[r²SCAN] O2V(M1), (11-1) face: γ_surf = 0.3 J m⁻²
[r2SCAN+U disordered spins] Fe4O9Ti2 [Cc], transition: Néel: molecular-field Néel point from a spin-disorder calculation = 358 K
[r²SCAN] La3Mo2N6 [I4/mmm]: mass density = 7.19 g/cm3, energy above the convex hull of competing phases = 53 meV/atom, cohesive energy of the solid = 5.96 eV per atom, total DOS at the Fermi energy = 0.38 per eV per atom
[r²SCAN] Al5Cu2Hf [I4/mmm]: magnetic moment = 0.0 μB/atom